crystal & case & functional & remark & result \\
\hline
bond scission of adsorbed Al(CH3)3I that gives Al(CH3)3* and I* on copper (111) & - & harmonic transition-state theory on r²SCAN+rVV10//rev-vdW-DF2 & the same calculation in rev-vdW-DF2 missed its lab check on barriers; only an estimate, as no saddle converged & log10 of the backward rate constant in s⁻¹ (300 °C, per site at unit coverages) 8.0 \\
S substituting for Co at the coincidence interface of Si-terminated CoSi2(111) with two sheets of graphene & one solute atom per 1.10 nm², matched at 3:7 surface cells, rotated by 10.9°, graphene strained by 0.1% and 0.1% & rev-vdW-DF2 & not checked against measurements; an idealized interface, with no sites tried inside the graphene; the solute relaxes over 1 Å off that site & segregation energy from a substitutional site in bulk CoSi2 (negative if bound) (most stable site) -1.70 eV \\